Calculations on CdHg4S5 in R3m with PET-MAD-S 1.6+D3(BJ) (machine-learned potential) yield an E_form of -0.4 eV/atom.

With WC, we obtain for a sheet of SnGeS4 (-1% uniaxial strain in its plane, at right angles to a shortest lattice vector) a calculated lowest direct band-gap energy E_dir of 1.117 eV.

With r2SCAN, we obtain for CoAu2Cu in C2/m (+2% biaxial strain in the (100) plane) a total magnetic moment per atom of 0.5 μB per atom.

Calculations on orthorhombic CrFePtPd in Pmm2, orthorhombic with SevenNet-0 (machine-learned potential) yield a volume of 14 A^3/atom.